Calculated properties

hydroxylated (101) face of α-cristobalite SiO₂ with 4.9 OH nm⁻² present as single silanols, band of the Si-O stretch of O bonded to Hf and Si (mixed with the Hf-O stretch of O bonded to Hf and Si; one mode per cell) at the reacting site before the step O-HfCl3* + MeOH → O-HfCl2(OMe)* + HCl (earlier: HfCl4 binds at O-H and loses Cl as HCl), A_cell = 1.6 nm²; DFT (PBEsol); average length of the bonds undergoing the stretching vibration 1.629 Å